An N atom (bonded to 3 H, and to Ge of the surface) of intact adsorbed NH3 on unpassivated germanium (100) in the p(2×2) tilted-dimer structure (0.78 nm⁻² coverage) was studied in PBEsol ΔSCF on r2SCAN+rVV10 geometries (remark: not checked against measurements), where its nitrogen 1s core-electron binding energy shift (ΔCEBE) from N bonded to 3 H in gaseous NH$_3$ equals 0.48 eV.
The 14 Ga atoms in non-crystalline In–Ga–Zn oxide with [In]:[Ga]:[Zn] = 3:1:1 (pristine structure from quench run 5) was studied in HSE06 on r2SCAN geometries (remark: such values missed their lab check; a learned potential made the glass), where its all-site mean magnitude of C_Q (eQV_zz/h) for ⁷¹Ga equals 16.9 MHz, its average magnitude of C_Q(⁷¹Ga) for the 9 Ga atoms bonded to 4 O equals 19.5 MHz and its average magnitude of C_Q(⁷¹Ga) for the 4 Ga atoms bonded to 5 O equals 13.3 MHz.
A C atom (in C5H14OSbSiTe; bonded to 2 H, O and C) of the adsorbed product of the step O-Sb(OEt)2* + Te(SiMe3)2 → O-Sb(OEt)(Te(SiMe3))* + SiMe3(OEt) (earlier: Sb(OEt)3 binds at O-H and loses OEt as EtOH) on α-cristobalite SiO$_2$(101) surface with 4.9 single silanol groups per nm² (0.61 nm⁻² coverage) was studied in r2SCAN on r2SCAN+rVV10 geometries (remark: the product may have lower forms; less sure, as electrons probably drifted into a level that the hole pulls down), where its C Bader charge (core-hole state, incl. hole charge) equals -0.58 e and its screening electrons gained by the adsorbate with the core hole (Bader count, which overstates charge transfer) equals 0.09.
An N atom (in N2, which has no bond to the surface; bonded to N; one of 2 alike) of reacted N2O (split into N2 (with no bond to the surface) and O (on Si)) on uncovered (100) face of Si$_{0.5}$Ge$_{0.5}$, reconstructed into asymmetric dimers with primitive (2×2) periodicity (0.82 nm⁻² coverage) was studied in r2SCAN ΔSCF on r2SCAN+rVV10 geometries (remark: not checked against measurements; one random arrangement of the alloy; other products may be lower), where its initial-state part of the N 1s XPS chemical shift relative to nitrogen bonded to one neighboring nitrogen in N$_2$O vapor equals 0.27 eV.
The reaction Si-O + H2S → Si-SH + H-O of one molecule with one Si-O bond in amorphous SiO2 with one OH group to six Si (modelled as Si36O75H6) (at one 1.61 Å bond picked as typical, with the attacked Si bonded to 4 O, and the leaving O to 2 Si at an angle of 150° to the bond) was studied in rev-vdW-DF2 on r2SCAN+rVV10 geometries (remark: barely checked against measurements; the glass is a bond-switching model; probably about 0.2 eV too low, to judge by coupled cluster on molecules), where its TS energy (relative to the isolated molecule and bare glass) equals 2.07 eV and its ΔE‡ relative to the molecule's lowest minimum beside the bond equals 2.50 eV.
A gold atom occupying an aluminum lattice site in ordered Ga$_{0.125}$Al$_{0.875}$N (Cm) (ordered-alloy cell, site 2a, N coordination number 4, mean interatomic distance to these N atoms 1.90 Å) was studied in r2SCAN with HSE06 band edges (remark: spin-orbit coupling matters here, and is left out; less sure for a partly filled d or f shell; a charge may not be stable; the host's gap may be too narrow), where its (2+/+) defect level above the top of the valence band equals 0.21 eV and its (2+/+) defect level below the bottom of the conduction band equals 5.02 eV.
A gold atom occupying a titanium lattice site in tetragonal strontium titanium oxide (charge 0, spin 1/2, about C1 symmetry, nucleus: O with 1 Ti at 1.97 Å, 1 Au at 1.99 Å and 3 Sr at 2.59 to 2.91 Å, 1.99 Å from the atom with the most spin) was studied in r2SCAN on HSE06 geometries (remark: this charge is never the stable one; some of the distortion may be the host's own; in a test radical the isotropic part was over 25% off the all-electron value), where its isotropic ¹⁷O hyperfine constant A$_{iso}$ equals -13.7 MHz and its ¹⁷O dipolar hyperfine coupling T (A∥ = a$_{iso}$ + 2T) equals -4.10 MHz.
perovskite BaZrO3 with 2 La for Ba and 1 Ba vacancy in 8 formula units (lowest arrangement found, stress-free, space group Pm, pseudocubic axes a ≤ b ≤ c) was studied in r2SCAN+rVV10 (remark: not checked against measurements), where its unit-cell dimension a equals 4.147 Å, its cell length b equals 4.147 Å, its c lattice parameter equals 4.159 Å, its formula-unit volume equals 71.52 Å3, its average M–X–M angle between connected octahedra equals 164.2 ° and its max(abs(α − 90°), abs(β − 90°), abs(γ − 90°)) equals 0.1 °.
Within RPBE ΔSCF on r2SCAN+rVV10 geometries, a Si atom (in a molecule with no bond to the surface; bonded to N and 3 C) of intact adsorbed trimethyl(pyrrolidino)silane on Ru(0001) with 1 ML of H in fcc sites (0.99 nm⁻² coverage) (remark: not checked against measurements; the hole is probably overscreened in this small cell) is found to have a core-level Si 2p3/2 binding-energy shift (relative to Si bonded to N and 3 C in gaseous SiMe3(NC4H8), after adding the adsorbate-free surface's work function) of -0.63 eV.
Sc on Hf's site next to Sn on Hf's site in monoclinic HfO2 (P21/c) (charge 0, spin 1/2, about C1 symmetry, nucleus: O with 3 Hf at 2.03 to 2.16 Å, 2.78 Å from the atom with the most spin) was studied in PBEsol on HSE06 geometries, where its isotropic ¹⁷O hyperfine constant A$_{iso}$ equals -4.54 MHz, its ¹⁷O dipolar hyperfine coupling T (A∥ = a$_{iso}$ + 2T) equals -11.1 MHz, its nuclear quadrupole coupling constant of ¹⁷O equals -1.17 MHz and its Voronoi spin population of the atom equals 0.070 electrons.
the reactant-complex minimum on the gas-phase potential energy surface for the oxidative addition RhCl₃ + HBr → RhHBrCl₃ (singlet) was studied in PBE0-D3(BJ)//ωB97X-D3(BJ) (remark: not checked against measurements; a ground state's spin is unsure), where its relative enthalpy ΔH at 298 K (isolated reactants taken as zero) equals -50.8 kJ/mol.
Within B3LYP-D4/C-PCM, the second transition state in the aqueous oxidation of the Si-Si bond of SiH(SiH$_3$)(OH)-SiH$_3$ (a cluster model of silicon) by H$_2$SO$_5$ (3 further explicit waters, etchant at 1 mol/L, its parts already together, multistep oxidation; at this point: 2 Si-O bonds form, Si-Si breaks, O-O breaks and H transfer) is found to have a silicon–silicon separation along the bond to the leaving group of 2.448 Å, an imaginary-mode frequency ν$_i$ (magnitude) of 503 cm^-1, a length of the forming Si–O bond of 2.866 Å and an angle between the forming bond and the leaving-group bond of 105 °.
a single Ti adatom at an A step (with a square microfacet) of Pt(111) was studied in transition-state theory on PBEsol (remark: the same calculation in r2SCAN+rVV10 missed its lab check on barriers), where its Γ$_{edge}$ per path for hops along the step foot at 25 °C equals 0.0087 s⁻¹, its Γ$_{edge}$ per path for hops along the step foot at 100 °C equals 8.3 s⁻¹, its Γ$_{edge}$ per path for hops along the step foot at 250 °C equals 21000 s⁻¹ and its Γ$_{edge}$ per path for hops along the step foot at 400 °C equals 1.6e+06 s⁻¹.
The titanium–carbon complex (Ti$_{Si}$–C$_{i}$) in 4H-silicon carbide (4H polytype, charge -1, spin 1/2, on the quasi-cubic site of Si, about Cs symmetry, nucleus: C with 1 C at 1.38 Å, 2 Si at 1.80 to 1.81 Å and 1 Ti at 2.08 Å, 1.38 Å from the atom with the most spin) was studied in DFT-HSE06, where its ¹³C hyperfine tensor eigenvalue with the smallest absolute value equals -0.42 MHz, its A(¹³C) principal value (second largest in magnitude) equals -22.0 MHz, its largest-magnitude principal value of the ¹³C hyperfine tensor equals -25.9 MHz and its core-polarization contribution to the ¹³C isotropic hyperfine coupling constant equals -6.72 MHz.
a shorted capacitor of wurtzite Ga0.67Sc0.33N (0001) between Ti-ended TiB2(0001) electrodes (8 cation planes thick, ordered alloy with zigzag chains of the rarer cation, AlB2-type TiB2 strained to fit the film, single domain) was studied in RPBE on r2SCAN+rVV10 geometries (remark: not checked against measurements; the electrode is strained by up to 5.3%; an interface reacted; rough, as the potential in the film isn't linear), where its out-of-plane electric field E$_{film}$ (negative if opposed to the polarization P) equals 1.9 MV/cm.
Ge on C's site next to Mg on C's site in C (Fd-3m) (in its lowest form at each charge) was studied in DFT-HSE06, where its (0/-1) charge transition level above the VBM at -1.5% hydrostatic volume change equals 4.650 eV, its (0/-1) charge transition level above the VBM at +1.5% hydrostatic volume change equals 4.499 eV, its (0/-1) transition level above the valence band maximum under -2% biaxial (001) in-plane strain, for the lowest-energy orientation equals 4.442 eV, its (0/-1) transition level above the valence band maximum under +2% biaxial (001) in-plane strain, for the lowest-energy orientation equals 4.056 eV, its Fermi level above E$_V$ at which the stable charge state changes between 0 and -1, for the lowest-energy defect orientation at -1% strain under uniaxial stress along [110] equals 4.575 eV and its Fermi level above E$_V$ at which the stable charge state changes between 0 and -1, for the lowest-energy defect orientation at +1% strain under uniaxial stress along [110] equals 4.553 eV.